DFT results

amorphous Al2O3 with 7.2×10¹⁴ OH/cm², reaction [C6H5FN]* + MoCl5 → Cl* + [C6H5FN]MoCl4 at a full inhibitor layer of FC6H4NH2 (bound by FC6H4NH2 + OH* → C6H5NF* + H2O; 3.6 per nm²), simulation cell cross-section 1.11 nm² by optB88-vdW//r2SCAN+rVV10 (remark: not checked against measurements; from a constrained structure, not a true saddle; one patch of a glass that a learned potential made; the adsorbed precursor is ionized, so this holds only at about one per cell; the constraint may raise the top; the slab has a lower form) => activation barrier from the adsorbed state 1.52 eV
Si0.5Ge0.5(100)-(2×1), with one H on each dimer atom, reaction Ge-H* + HfCp(NMe2)3 → Ge-Hf(C5H5)(NMe2)2* + HNMe2 (HfCp(NMe2)3 = (cyclopentadienyl)tris(dimethylamido)hafnium), 1.22 nm² cell by r2SCAN+rVV10 (remark: one random arrangement of the alloy) => d_TS(H–N) of the bond formed in the reaction 1.44 Å, d_TS(Hf–Ge) of the bond formed in the reaction 4.47 Å, d_TS(Ge–H) of the bond cleaved in the reaction 1.76 Å, d_TS(Hf–N) of the bond cleaved in the reaction 2.14 Å, lower bound on the imaginary frequency of the transition state 802 cm⁻¹, ZPE correction to E_TS (reference: separated reactants) 0.01 eV
amorphous HfO2 with 6.7×10¹⁴ OH/cm², reaction Ge2H6 → GeH2(GeH3)* + H*, simulation cell cross-section 1.19 nm² by rev-vdW-DF2//r2SCAN+rVV10 (remark: r2SCAN+rVV10 missed its lab check on barriers; one patch of a glass that a learned potential made; other bonds change too) => activation barrier from the adsorbed state 1.44 eV, transition-state energy relative to the separated reactants 0.94 eV
non-crystalline Si3N4 with 4.3 surface NH2 and 4.3 surface NH per square nanometer, tetrakis(dimethylamido)hafnium adsorbed on a full inhibitor layer of pinacolborane (bound by HBpin + H* → BC6H12O2* + H2; 1.7 per nm²), simulation cell cross-section 1.16 nm² by r2SCAN+rVV10 (remark: not checked against measurements; one patch of a glass that a learned potential made; the slab has a lower form) => molecular ΔE_ads (negative for binding) -0.86 eV
bare W(110), MoOF4 adsorbed on a full inhibitor layer of aniline (bound by aniline → C6H6N* + ½ H2; 2.7 per nm²), less one molecule per cell,, 1.48 nm² cell by r2SCAN+rVV10 (remark: not checked against measurements) => molecular ΔE_ads (negative for binding) -4.45 eV
bare Ru(0001), reaction Hf(NMe2)4 → C8H23HfN4* + H* (by C-H scission; Hf(NMe2)4 = tetrakis(dimethylamido)hafnium) at a full inhibitor layer of (diethylamino)trimethylsilane (bound by SiMe3(NEt2) → SiC7H18N* + ½ H2; 1.9 per nm²), less one molecule per cell,, 1.57 nm² cell by rev-vdW-DF2//r2SCAN+rVV10 (remark: not checked against measurements; an unconfirmed saddle) => transition-state energy relative to the separated reactants -2.44 eV, activation barrier from the adsorbed state 0.37 eV, transition-state energy difference between the inhibited and uninhibited surfaces (inhibited − uninhibited, each at its best site) 0.40 eV
bare Cu(111), reaction Hf(NMe2)4 → C8H23HfN4* + H* (by C-H scission; Hf(NMe2)4 = tetrakis(dimethylamido)hafnium) at a full inhibitor layer of butanoic acid (bound by nPrCOOH → C4H7O2* + ½ H2; 6.1 per nm²), 1.48 nm² cell by r2SCAN+rVV10 (remark: not checked against measurements; a surface atom is drawn up, over an unknown barrier; from a constrained structure, not a true saddle) => transition-state energy relative to the separated reactants 3.40 eV, activation barrier from the adsorbed state 4.00 eV
bare TiN(100), reaction [C6H6N]* + MoOCl4 → Cl* + [C6H6N]MoOCl3 at a full inhibitor layer of aniline (bound by aniline → C6H6N* + ½ H2; 4.5 per nm²), 1.78 nm² cell, gas at 10 Pa by transition-state theory on r2SCAN+rVV10 (remark: not checked against measurements; each molecule is taken to wait as the bound ion; from a constrained structure, not a true saddle; its electronic state is in doubt; other bonds change too; the adsorbed precursor is ionized, so this holds only at about one per cell; the top may be a constrained point on the way into the layer; with estimated vibrations) => log10 of the net turnover frequency in s⁻¹ at 250 °C, neglecting competing reactions 2.1, log10 of the net turnover frequency in s⁻¹ at 400 °C, neglecting competing reactions 1.8, log10 of the net turnover frequency in s⁻¹ at 550 °C, neglecting competing reactions 1.4
pristine Co(0001), reaction [C4H7O]* + Hf(NMe2)4 → NMe2* + [C4H7O]Hf(NMe2)3* (Hf(NMe2)4 = tetrakis(dimethylamido)hafnium) at a full inhibitor layer of butanal (bound by butanal → C4H7O* + ½ H2; 6.1 per nm²), lateral cell area 1.47 nm², under 10 Pa of gas by transition-state theory on r2SCAN+rVV10 (remark: not checked against measurements; from a constrained structure, not a true saddle; the final products' energy is unknown; with estimated vibrations) => log10 of the net turnover frequency in s⁻¹ at 150 °C, neglecting competing reactions -80.8, log10 of the net turnover frequency in s⁻¹ at 250 °C, neglecting competing reactions -66.4, log10 of the net turnover frequency in s⁻¹ at 350 °C, neglecting competing reactions -56.6
hydroxylated monoclinic ZrO2(-111), with 4.5 bridging OH per nm², carrying the product of Mo(C6H6)2 → Mo(C6H6)* + C6H6, reaction Mo(C6H6)* + H2 → MoH(C6H6·H)*, simulation cell cross-section 1.33 nm² by rev-vdW-DF2//r2SCAN+rVV10 (remark: not checked against measurements; the precursor's own reaction is doubtful) => E(adsorbed products) − E(separated reactants) -0.30 eV
bare NiSi(010), in the setting Pnma, whose b is the shortest axis, MoO2Cl2 adsorbed on a full inhibitor layer of butanethiol (bound by BuSH → C4H9S* + H*; 4.4 per nm²), less one molecule per cell,, 1.13 nm² cell by rev-vdW-DF2//r2SCAN+rVV10 (remark: not checked against measurements; it binds more strongly between the inhibitors; the reference layer relaxed to a lower form; the slab has a lower form) => molecular ΔE_ads (negative for binding) -0.58 eV
pristine Mo(110), reaction [C5H14NSi]* + Si(OH)(OtBu)3 → OH* + [C5H14NSi]Si(OtBu)3* (Si(OH)(OtBu)3 = tris(tert-butoxy)(hydroxy)silane) at a full inhibitor layer of (dimethylamino)trimethylsilane (bound by SiMe3(NMe2) → SiC5H14N* + ½ H2; 2.0 per nm²), lateral cell area 1.54 nm², under 10 Pa of gas by transition-state theory on optB88-vdW//r2SCAN+rVV10 (remark: not checked against measurements; from a constrained structure, not a true saddle; the final products' energy is unknown; with estimated vibrations) => log10 of the net turnover frequency in s⁻¹ at 150 °C, neglecting competing reactions -38.1, log10 of the net turnover frequency in s⁻¹ at 250 °C, neglecting competing reactions -31.5, log10 of the net turnover frequency in s⁻¹ at 350 °C, neglecting competing reactions -27.0
native oxide of molybdenum, modeled as amorphous MoO3 with 4.1 OH per nm², reaction O-H* + MoCl5 → O-MoCl4* + HCl at a full inhibitor layer of bis(dimethylamino)dimethylsilane (bound by SiMe2(NMe2)2 + H* → SiC4H12N* + C2H7N; 2.0 per nm²), simulation cell cross-section 1.46 nm² by r2SCAN+rVV10 (remark: not checked against measurements; from a constrained structure, not a true saddle; its electronic state is in doubt; one patch of a glass that a learned potential made) => transition-state energy relative to the separated reactants -0.29 eV, transition-state energy difference between the inhibited and uninhibited surfaces (inhibited − uninhibited, each at its best site) 0.01 eV
Si(100) (2×1) reconstructed surface with every dimer atom capped by one Cl, reaction Cl* + MoOCl4 → MoOCl5* (bound by one of its O in the place of that Cl), simulation cell cross-section 1.18 nm² by rev-vdW-DF2//r2SCAN+rVV10 (remark: not checked against measurements) => E(adsorbed products) − E(separated reactants) -0.02 eV
bare cubic TaN(100), distorted, HfCl4 adsorbed on a full inhibitor layer of pyridine (bound by pyridine → C5H4N* + ½ H2; 5.2 per nm²), 1.54 nm² cell by r2SCAN+rVV10 (remark: its electronic state is in doubt; the ideal slab's distortion is peculiar to this cell; the reference layer relaxed to a lower form) => minimum Hf(molecule)–H(inhibitor) distance 3.19 Å, precursor Hf height above the top non-hydrogen atom of the undisturbed layer 3.9 Å, net QTAIM (Bader) charge of the adsorbed species -0.18 e
amorphous InGaZnO4 with 6.9×10¹⁴ OH/cm², reaction [C6H5N]H* + Ru(EtCp)2 → [C6H5N]Ru(EtCp)* + EtCpH (Ru(EtCp)2 = bis(ethylcyclopentadienyl)ruthenium) at a full inhibitor layer of aniline (bound by aniline + OH* → C6H6N* + H2O; 4.3 per nm²), less one molecule per cell,, lateral cell area 1.16 nm², under 10 Pa of gas by transition-state theory on r2SCAN+rVV10 (remark: not checked against measurements; a higher saddle may lie on the way; crowded by its periodic images; one patch of a glass that a learned potential made; the slab has a lower form; with estimated vibrations) => log10 of the pre-exponential factor for the reaction from the adsorbed state in s⁻¹ at 250 °C 12.7, decadic logarithm of the rate coefficient in s⁻¹ for reaction out of the adsorbed state at 250 °C -27.4